| crystal | system | method | remark | ⟨dNN⟩ around Zn [Å] | displacement of the Zn atom from its ideal lattice site [Å] | mean undoped-host bond length at the substitution site [Å] |
|---|---|---|---|---|---|---|
| Ga-site-doped GaP (F-43m) with 7.7×10²⁰ Zn atoms per cm³ (3.12% of that sublattice) | neutral impurities periodically arranged on sites of -43m symmetry, cell dimensions from r2SCAN for the undoped crystal | DFT (r2SCAN) | not checked against measurements | 2.348 | 0.00 | 2.361 |